{"formula": "hydroxylated (0001) surface of α-quartz SiO2 with 9.7 geminal Si-OH groups per nm²", "case": "etch step (*O)2SiF2 + HCl(g) + NH3(g) → (*O)SiClF2 + *OH + NH3(g) (HCl breaking the Si-O back bond, with NH3 as the proton's relay), supercell cross-section 1.44 nm²", "xc": "r²SCAN+rVV10", "remark": "the saddle covers only a later part of the step", "change in outward dipole moment per cell from the initial surface to the transition state [e Å]": 0.21}
{"formula": "(0001) surface of β-Si3N4 terminated by OH (6.0 nm⁻²) and NH (6.0 nm⁻²)", "case": "etch step (*N)2(*NH)Si(OH) + HCl(g) → (*N)(*NH)SiCl(OH) + *NH (HCl breaking the Si-N back bond (to *N)), supercell cross-section 1.50 nm²", "xc": "r²SCAN+rVV10", "remark": "the surface is metastable, as it has a lower form", "change Δp in the outward component of the cell's electric dipole moment from the starting surface to the final state with products adsorbed [e Å]": 0.31}